DFT results

LDA on r²SCAN+rVV10 geometries predicts that a free-standing (010) film of 6 cation layers cut from polar orthorhombic (Pca21) ZrO2 (polar axis c, 2×1 cell, bare, doped with 2 Gd for Zr and 1 O vacancy per 54 Å² cell, dopants in the middle layers) (remark: not checked against measurements; the doped film is only metastable; includes a rearrangement of a face) has a dopant formation energy with bixbyite Gd$_{2}$O$_{3}$ as source and monoclinic ZrO$_{2}$ as sink of -0.285 eV per Gd and a magnitude of the doping-induced change in the vacuum-level step of 0.08 eV.
r²SCAN+rVV10 gives a freestanding (001)-oriented antipolar Pbca HfO$_{2}$ thin film with a thickness of 6 cation layers (Miller indices based on a 10.0 × 5.2 × 5.0 Å unit cell, unpassivated, 2 Gd_Hf + 1 V_O per 52 Å² cell, Gd in the first subsurface cation layer) (remark: not checked against measurements; includes a move of the O vacancy to the surface) a dopant formation energy with bixbyite Gd$_{2}$O$_{3}$ as source and monoclinic HfO$_{2}$ as sink of 0.049 eV per Gd and a doping-induced change in the vacuum level difference (dopant-side surface minus opposite surface) of 0.02 eV.